Calculated properties

Crystal; System; Theory; Remark; Core-level C 1s binding energy (from the vacuum level of the adsorbate-free surface, calibrated to one measured line) [eV]
dehydrated amorphous SiO2 surface exposing strained silicon atoms and bearing 1.4 free OH groups per square nanometer; C atom (bonded to H and 2 C) of intact adsorbed acetylacetone (enol), adsorbed at an areal density of 0.69/nm²; HSE06 ΔSCF on r2SCAN+rVV10 geometries; "its lab check passed, but had no case like this; one small patch, and a learned potential made the glass; the surface is metastable, as it has a lower form; at best metastable, as a reacted form is lower"; 291.14